Computed values

At the ωB97M-V//r2SCAN+rVV10 with a CCSD(T) cluster correction level, the reaction EtSH → SEt* + H* (by S-H scission, opening one of the surface's Si-O bonds; EtSH = ethanethiol) on methylated amorphous SiO₂ with 2.8 Si-CH₃/nm² and 1.4 OH/nm² (model of SiOCH) (1.45 nm² cell) (remark: r2SCAN+rVV10 missed its lab check on barriers; one patch of a glass that a learned potential made; the slab may have a lower form) shows an ETS relative to the separated reactants of 1.09 eV.